First-principles data

LDA run on Cu2Al3 [P-3m1], +3.6% shear strain between [11-20] and [0001] finished: lowest Γ-point phonon frequency excluding acoustic modes (imaginary reported as negative) = 125.2 cm⁻¹
HISS run on monoclinic Y2C3N6 [C2/m], -3% equibiaxial strain in (001) finished: computed VBM–CBM gap = 3.99 eV
HSE06+D3(BJ) run on tetragonal ordered AuBr0.5I0.5 [P-42_1m] (remark: doubtful: it relaxed to a cell whose proportions differ from the given one's by over 8%) finished: ΔEf = -0.20 eV/atom
SOGGA11-X run on PbCaS2 [R-3m] finished: computed minimum direct band gap = 4.070 eV
r2SCAN run on LaPO3 [R3m] finished: ΔEf = -2.88 eV/atom
PBEsol run on trigonal cerium oxytelluride [P-3m1] finished: unit cell dimension a = 3.986 Å, cell length c = 7.352 Å, theoretical density = 7.219 g/cc, average nearest-neighbor distance ⟨dNN⟩ = 2.494 Å
rVV10 run on CuC4N2H4Cl2 [C2/m] finished: net spin moment = 0.08 μB per atom
PBEsol run on orthorhombic CaCdCu4O6 [Pmm2], +3% equibiaxial strain in (100) finished: computed VBM–CBM gap = 0.00 eV